B₃P₂As (I4̄m2, tetragonal), +0.5% uniaxial strain along [100]
functional: LDA
cell volume per atom: 12.0 Å³/atom